{"compound": "Nb16CuPt", "space_group": "Cmmm", "system": "+1.6% biaxial strain in the (010) plane", "method": "HISS+SOC", "near-Fermi-level density of states (DOS, window half-width ≈ 0.4 eV) [states/eV per atom]": 0.782}